First-principles data

According to harmonic transition-state theory on RPBE//rev-vdW-DF2, CHCHCHCHCC* → CCHCHCHCC* + H* on Mo(111) has a log10 of the forward rate constant in s⁻¹ (200 °C) of 10.7, a log10 of the forward rate constant in s⁻¹ (300 °C) of 11.1, a log10 of the forward rate constant in s⁻¹ (400 °C) of 11.3 and a log10 of the backward rate constant in s⁻¹ (300 °C, per site at unit coverages) of 6.0.
According to harmonic transition-state theory on RPBE//rev-vdW-DF2, the conversion of adsorbed Ru(acac)2 and adsorbed O to adsorbed Ru(CH₃C(O)CHC(CH₂)O)(acac) and adsorbed OH on Ru(0001) (acac: acetylacetonate) has a log10 of the forward rate constant in s⁻¹ (200 °C, per site at unit coverages) of 4.8, a log10 of the forward rate constant in s⁻¹ (300 °C, per site at unit coverages) of 6.5, a log10 of the forward rate constant in s⁻¹ (400 °C, per site at unit coverages) of 7.7 and a log10 of the backward rate constant in s⁻¹ (300 °C, per site at unit coverages) of 6.5.